indium gallium arsenide In6GaAs7 [R3m, No. 160]; HSE; calculated band gap: 0.32 eV
lanthanum copper phosphide LaCuP [I41md, No. 109]; HSE12s; volume: 20.2 Å³ per atom